Computed values

formula & case & method & remark & stable charge with the Fermi level at the VBM of amorphous Al2O3 [e] & stable charge with the Fermi level at the CBM of amorphous Al2O3 [e] \\
\hline
interstitial O near the a-Al$_{2}$O$_{3}$/a-SiO$_{2}$ interface & in a-SiO$_{2}$, 0.7 Å from interface 2, bonded to 1 Al + 1 Si for q = +1 and 1 Al + 1 Si for q = -2 & TASK & one site in one model; shallow levels aren't counted; the defect moves or rebonds away from this site; its depth differs with its charge & 0.00 & -2 \\